{"compound": "adsorbate-free Ru(0001)", "system": "surface Ru atom (bonded to 9 Ru, and to Br of the adsorbate; level with the adsorbate-free surface's top heavy atom; one of 4 alike) beside intact adsorbed TiBr4, surface concentration Γ = 0.99 nm⁻²", "method": "r2SCAN on r2SCAN+rVV10 geometries", "remark": "partly dissociated, with a bond stretched by over 18%", "Q_Bader of Ru (ground state) [e]": 0.03, "Bader charge on core-ionised Ru, counting the hole's positive charge [e]": -0.24, "peak-to-peak variation of the initial-state ruthenium 3d5/2 shift among like atoms [eV]": 0.06}